Calculated properties

Formula; Case; Functional; Remark; Monolayer thickness (from the uncoated surface's top atom to the molecules', not counting H) [Å]
clean Cu(100); ordered monolayer of the thiol C12H10S (R-SH → RS* + ½ H2, R = biphenyl-4-yl), 3.94 molecules per nm², 2 per cell; rev-vdW-DF2; "this kind of calculation missed its lab check; without the metal adatoms that real thiolates bind"; 10.1